crystal & system & theory & largest angle subtended at Ir by F and H [deg] \\
\hline
gaseous IrHF3 & name: trifluorohydridoiridium & ωB97X-D3(BJ) & 96 \\